DFT results

crystal & system & functional & remark & σ$_{max}$ (total electron-impact ionization) [Å²] & electron energy at the peak of the ionisation cross section [eV] \\
\hline
gaseous NiCl2(C2H4) & name: dichloro(ethylene)nickel & binary-encounter-Bethe (BEB) theory on Hartree-Fock orbitals with an ωB97M-V threshold & not checked against measurements; Hartree-Fock's electronic state may differ from DFT's & 13.5 & 76 \\
gaseous AlH2 & name: aluminium dihydride & binary-encounter-Bethe (BEB) theory on Hartree-Fock orbitals with an ωB97M-V threshold & not checked against measurements & 4.87 & 48 \\